First-principles data

Ti5Ta (P2/m) / optB88-vdW / electronic density of states near the Fermi level (within about 0.4 eV) 1.641 states/eV per atom